Compound, Symmetry, Functional, Result
monoclinic protactinium vanadium fluoride (Pa2VF11), C2/c, DFT-r2SCAN, protactinium 6d occupation number per atom 1.1; occupied Pa 6d band center relative to the Fermi level -7.31 eV; protactinium 5f occupation number per atom 1.5; occupied Pa 5f band center relative to the Fermi level -3.62 eV; vanadium 3d occupation number per atom 3.2; occupied V 3d band center relative to the Fermi level -1.42 eV
elpasolite TbKCs2Cl6, -, r²SCAN+rVV10, cesium 5p occupation number per atom 6.0; Cs 5p-band center vs. VBM (occupied states) -6.05 eV; potassium 3p occupation number per atom 6.0; K 3p-band center vs. VBM (occupied states) -10.58 eV; terbium 5d occupation number per atom 1.7; chlorine 3p occupation number per atom 5.6
Y2AuAs, Cmcm, DFT-r2SCAN, yttrium 4d occupation number per atom 2.0; gold 5d occupation number per atom 9.6; occupied Au 5d band center relative to the Fermi level -4.99 eV; arsenic 4s occupation number per atom 1.5; occupied As 4s band center relative to the Fermi level -10.75 eV; arsenic 4p occupation number per atom 4.0
MnAl5, Pmma, DFT-r2SCAN, manganese 3d occupation number per atom 6.0; occupied Mn 3d band center relative to the Fermi level -2.38 eV; aluminum 3p occupation number per atom 2.1; occupied Al 3p band center relative to the Fermi level -4.36 eV